Simulation summary

Compound & System & Theory & Remark & Singlet TS enthalpy relative to isolated reactants (T = 298 K) [kJ mol⁻¹] \\
\hline
gas-phase reaction Al(CH3CH(CH3)O)(CH3)2 + SiCl(OSiH3)3 → Al(CH3CH(CH3)O)(CH3)Cl + Si(CH3)(OSiH3)3 & second reactant: a molecular model of a chloride; surface modeled: silica & PW6B95-D3(BJ)//ωB97X-D3(BJ) & not checked against measurements; another of the model's groups binds in the highest saddle, which may lie too low & 28.6 \\
gas-phase proton-transfer reaction SiH(CH$_3$)$_3$ + H$_2$ → SiH$_2$(CH$_3$)$_2$ + CH$_4$ & - & PW6B95-D3(BJ)//ωB97X-D3(BJ) & the same calculation in ωB97M-V missed its lab check on activation energies & 289.2 \\
gas-phase oxidative addition Ru(PhEt) + PH3 → RuH(PhEt)(PH2) & PhEt: ethylbenzene & PBE0-D3(BJ)//ωB97X-D3(BJ) (ωB97X-V for some structures) & the same calculation in ωB97M-V missed its lab check on activation energies & -121.9 \\
gas-phase proton-transfer reaction TaI$_5$ + H$_2$O$_2$ → Ta(OOH)I$_4$ + HI & - & ωB97M-V//ωB97X-D3(BJ) & this method missed its lab check on activation energies & 16.5 \\